compound & space group & case & functional & VBM depth below vacuum [eV] \\
\hline
Cs2OsO2F4 & C2/m & (010) surface, 12.6 Å film & HSEsol+SOC & 6.2 \\
KNa$_2$VO$_4$ & I-42m, No. 121 & (100)-oriented surface, 11.5 Å slab & PBEsol & 6.2 \\